DFT results

Q: What does RPBE give for the (111) surface of fluorite-type CoSi2 in Fm-3m (remark: on (111), N next to Co and Si, H to Co)?
A: The RPBE dissociative adsorption energy of NH3 (adjacent fragments) is -0.75 eV.

Q: What does r2SCAN give for the (30-31) surface plane of HoY3 in P63/mmc, No. 194?
A: The E_surf is 1.1 J m⁻².

Q: What does r2SCAN, against HSE06's band edges give for a Ni interstitial defect in Cu2MoO4 in Fddd, No. 70?
A: The position of the defect's donor level below E_CBM is 1.25 eV, the acceptor ionization energy is 1.94 eV and the distance of the deepest charge transition level from the closer band edge is 1.25 eV.

Q: What does r2SCAN give for the (10-10) surface plane of Dy2Fe14Al3 in R-3m, No. 166?
A: The work function φ is 3.9 eV.